Computed values

## a free-standing (111) film of 6 cation layers cut from monoclinic (P21/c) HfO2, bare, doped with 2 Gd for Hf and 1 O vacancy per 49 Å² cell, dopants in the outermost cation layer
PBEsol on r2SCAN+rVV10 geometries results
remark: not checked against measurements
solution energy (taking up bixbyite Gd2O3 and giving off monoclinic HfO2): -0.350 eV per Gd
change on doping in the vacuum-level step (face near the dopants minus far face): -0.31 eV